| formula | space group | method | remark | result |
|---|---|---|---|---|
| Hf3Se2S3Te | P1 | r2SCANh | doubtful: it includes the strain energy of another functional's geometry | energy of mixing from Hf3Se5Te and Hf3S5Te in the R3 structure 0.128 meV/atom |
| YTi<sub>2</sub> | No. 166 | HISS+SOC | - | density of states within about 0.2 eV of the Fermi level 0.696 states/eV per atom; mean Fermi velocity 3.062 10⁵ m/s |